Computed values

crystal	space group	case	method	remark	result
orthorhombic BiCuS2	Fdd2, #43	(100) face, slab thickness = 7.6 Å	HSE	-	electron affinity 3.1 eV
cubic Au7Ca	Fm-3m, #225	V_Au⁰ (next to 10 Au and 2 Ca), 32-site supercell, μ_Au at the Au-rich limit	SevenNet-l3i5 (machine-learned potential)	-	formation energy 0.4 eV
tetragonal Ga6Y	P4/nbm, #125	(101) face, slab thickness = 9.2 Å	LDA	-	work function 4.5 eV
tetragonal AgPdSi2Sr	I-4m2, #119	(100) face, slab thickness = 8.7 Å	r²SCAN+rVV10	-	work function 3.8 eV
MgRh2Pt	P4/mmm	Pb substituting for Mg, 1 in 8	vdW-DF2	-	density of states within about 0.4 eV of the Fermi level 0.875 states/eV per atom
Sr2Ir2GaSi	P4mm	Cu substituting for Si, 1 in 4	GGA-PBEsol	-	density of states within about 0.4 eV of the Fermi level 0.436 states/eV per atom
tetragonal Si2Ta2V	P4/mbm, #127	(100) face, slab thickness = 6.4 Å	r²SCAN	-	work function 4.4 eV
orthorhombic AsLa4PTe2	Pmm2, #25	-	r²SCAN	-	formation energy -1.9 eV per atom
rhombohedral ClHSZr	R3m, #160	two-dimensional (2D) nanosheet, number of layers: 1	LDA	-	electron effective mass 3.24 electron masses
trigonal In3La3RhSi2	P31m, #157	V_Si⁰, 27-site supercell, all Δμ = 0 relative to the elemental phases	HSE	doubtful: it includes the strain energy of another functional's geometry	formation energy 1.7 eV
Ti4WRu3	P4/mmm	-	PET-MAD-S 1.6 (machine-learned potential)	-	bulk modulus 169 GPa
tetragonal AlBiPt2Zr2	I-42d, #122	(110) face, slab thickness = 8.9 Å	HISS+SOC	doubtful: it includes the strain energy of another functional's geometry	surface energy 1.8 J/m²
tetragonal AsNpSe	P4/nmm, #129	V_Np⁰, 24-atom simulation cell	GGA-PBEsol	-	density of states within about 0.4 eV of the Fermi level 1.761 states/eV per atom; spin polarisation near the Fermi level 85.66 %; net spin moment of the cell 22.86 μB; largest spin moment on one atom 3.166 μB
MnAs2F12	-	neutral F vacancy (site 5 of 6) in a sheet, 45-atom cell	HSE	-	computed widest gap near the Fermi level 2.917 eV; computed gap between filled and empty levels 0.274 eV; net spin moment of the cell 14 μB; largest spin moment on one atom 4.425 μB
monoclinic Al8Hf3Sc	Cm, #8	Tl_Al (site 2 of 4), 1 out of 24	r²SCAN+SOC	doubtful: it includes the strain energy of another functional's geometry	substitution energy 1.7 eV
Sr4Sn2PO7	Cm	close pair	GGA-PBEsol	-	interaction energy of the pair (negative for attraction) -3.597 eV